* In2WO4 (No. 15): DFT-PBE density 4.04 g cm⁻³, cohesive energy Ec 5.25 eV atom⁻¹
* BaCo3O4 (No. 25): r2SCAN+U density 6.36 g cm⁻³